Computed values

Mo2AuC [R3m] by DFT-PBEsol -> C13 195.3 GPa, C33 362.2 GPa, C44 71.83 GPa, direction-averaged ω_p 4.444 eV, intraband plasma frequency ω_p (E ∥ ab) 4.743 eV, ħω_p,c 3.774 eV
rhombohedral RhRbF6 [R-3m, rhombohedral] by DFT-PBEsol -> C13 6.70 GPa, C33 29.63 GPa, C44 3.77 GPa, maximum local spin moment 1.031 μ_B, VRH Poisson's ratio 0.316, speed of sound (longitudinal, polycrystalline) 2.484 km s⁻¹
rhombohedral Ge2O3 [R-3, rhombohedral] by DFT (LDA) -> C13 12.73 GPa, C33 37.63 GPa, C44 5.81 GPa, VRH Poisson's ratio 0.281
YBiO2I2 [P4mm] by rVV10 -> C13 17.02 GPa, C33 34.58 GPa, C44 12.73 GPa, VRH Poisson's ratio 0.255
Ge4SF6 [R3] by rVV10 -> C13 17.22 GPa, C33 23.33 GPa, C44 11.24 GPa, VRH Poisson's ratio 0.328
BaSrSe2O8 [R-3] by DFT-PBEsol -> C13 33.40 GPa, C33 49.77 GPa, C44 30.73 GPa, VRH Poisson's ratio 0.315, speed of sound (longitudinal, polycrystalline) 3.889 km s⁻¹, isotropic aggregate V_S 2.022 km s⁻¹
rhombohedral Ba4N2HCl [R-3m, rhombohedral] by DFT-PBEsol -> C13 24.91 GPa, C33 66.02 GPa, C44 21.06 GPa, VRH Poisson's ratio 0.285, speed of sound (longitudinal, polycrystalline) 3.620 km s⁻¹, isotropic aggregate V_S 1.985 km s⁻¹
CaIrGaSi [R3m] by DFT-PBEsol -> C13 53.13 GPa, C33 95.39 GPa, C44 43.89 GPa, direction-averaged ω_p 5.341 eV, intraband plasma frequency ω_p (E ∥ ab) 5.812 eV, ħω_p,c 4.246 eV
trigonal Ag2SrS2 [P-3m1, trigonal] by DFT (LDA) -> C13 51.47 GPa, C33 113.0 GPa, C44 21.01 GPa, VRH Poisson's ratio 0.339, speed of sound (longitudinal, polycrystalline) 4.311 km s⁻¹, isotropic aggregate V_S 2.130 km s⁻¹
tetragonal Zn3TeN4 [I-42m, tetragonal] by DFT-PBEsol -> C13 122.9 GPa, C33 202.3 GPa, C44 99.06 GPa, VRH Poisson's ratio 0.302, speed of sound (longitudinal, polycrystalline) 6.146 km s⁻¹, isotropic aggregate V_S 3.274 km s⁻¹
tetragonal CuRu2Nb [P4/mmm, tetragonal] by HISS -> C13 254.1 GPa, C33 331.2 GPa, C44 186.9 GPa, VRH Poisson's ratio 0.318, speed of sound (longitudinal, polycrystalline) 6.207 km s⁻¹, isotropic aggregate V_S 3.210 km s⁻¹
tetragonal Cu2RuV [P4/mmm, tetragonal] by DFT-PBEsol -> C13 165.1 GPa, C33 296.7 GPa, C44 126.1 GPa, VRH Poisson's ratio 0.346
tetragonal ZnNb2 [I4/mmm, tetragonal] by DFT-PBEsol -> C13 115.6 GPa, C33 266.8 GPa, C44 73.09 GPa, direction-averaged ω_p 4.009 eV, ħω_p,c 4.844 eV, directionally averaged resistivity–mean free path product 11.65 10⁻¹⁶ Ω m²
rhombohedral Al6InN7 [R3m, rhombohedral] by DFT-PBEsol -> C13 84.65 GPa, C33 415.4 GPa, C44 83.26 GPa, VRH Poisson's ratio 0.271, empirically predicted hardness H_V 15.32 GPa, speed of sound (longitudinal, polycrystalline) 8.997 km s⁻¹
rhombohedral NaAsCO [R-3, rhombohedral] by DFT-PBEsol -> C13 29.64 GPa, C33 70.11 GPa, C44 9.63 GPa, VRH Poisson's ratio 0.370, speed of sound (longitudinal, polycrystalline) 3.771 km s⁻¹, isotropic aggregate V_S 1.710 km s⁻¹
rhombohedral ZnRbK3As2 [R3m, rhombohedral] by DFT-PBEsol -> C13 6.53 GPa, C33 39.88 GPa, C44 4.58 GPa, VRH Poisson's ratio 0.288, speed of sound (longitudinal, polycrystalline) 3.111 km s⁻¹, isotropic aggregate V_S 1.697 km s⁻¹